Crystal & Symmetry & System & Theory & Remark & Result \\
\hline
GeSb2S2Te2 & R3m & sheet, 1 layer & r2SCAN+rVV10 & - & calculated lowest direct bandgap 1.029 eV \\
B2Al3P4As & R3m, #160 & neutral phosphorus vacancy (site 3 of 4), 40-site supercell & r2SCAN+D3(BJ) & - & M_tot per cell 1 Bohr magnetons; largest local magnetic moment (spin contribution) 0.302 Bohr magnetons \\
ordered Al0.25Ga0.75P & P-43m, #215 & gallium-site nickel, 1 out of 12 & MACE-MPA-0 (machine-learned potential) & - & ΔE_sub 0.7 eV \\
alpha-GeSe & Pnma, #62 & freestanding sheet, thickness 1 layer & r2SCAN+rVV10 & doubtful: it relaxed to a cell whose proportions differ from the given one's by over 8% & E_f -0.1 eV per atom \\